According to r2SCAN on HSE06 geometries, an interstitial Mo atom in 4H-SiC (4H polytype, charge +3, spin 3/2, about C3v symmetry, nucleus: C with 4 Si at 1.76 to 1.89 Å, 4.02 Å from the atom with the most spin, mean of 3 alike) (remark: the ground state is unsure) has a Voronoi spin population of the atom of 0.026 electrons.
At the r2SCAN on HSE06 geometries level, a N-for-O substitution adjacent to a Sc-for-Hf substitution in baddeleyite-type HfO₂ (charge -1, spin 1/2, on the O site with 4 Hf at a mean 2.20 Å, about C1 symmetry, nucleus: O with 2 Hf at 2.04 to 2.10 Å and 1 Sc at 2.07 Å, 2.63 Å from the atom with the most spin, mean of 2 alike) (remark: this charge is never the stable one) shows a Voronoi spin population of the atom of 0.039 electrons.